We ran HSE06 on conduction electrons in Bi<sub>14</sub>O<sub>16</sub>(SeO<sub>4</sub>)<sub>5</sub> (space group C2, #5) and found that its absolute Seebeck coefficient S(T = 900 K) at doping level N = 1e+18 cm⁻³ is -613 μV K⁻¹, its absolute Seebeck coefficient S(T = 900 K) at doping level N = 1e+19 cm⁻³ is -415 μV K⁻¹, its absolute Seebeck coefficient S(T = 900 K) at doping level N = 1e+20 cm⁻³ is -221 μV K⁻¹ and its absolute Seebeck coefficient S(T = 900 K) at doping level N = 1e+21 cm⁻³ is -53 μV K⁻¹.

When HfV<sub>3</sub>O<sub>9</sub> (space group Cc, #9) is calculated with r2SCAN+U and HSE06, the highest longitudinal-optic (LO) polar mode frequency is 1026 cm^-1.

We ran r2SCAN+rVV10 on ordered ZnTe<sub>0.8</sub>S<sub>0.2</sub> (space group Imm2, #44) and found that its d<sub>NN</sub>(Zn–S) is 2.34 Å and its d<sub>NN</sub>(Zn–Te) is 2.61 Å.

When SrCaAuSb (space group F-43m, #216) is calculated with r2SCAN+rVV10 (remark: without LO-TO splitting), the top zone-centre optical mode is 154 cm^-1.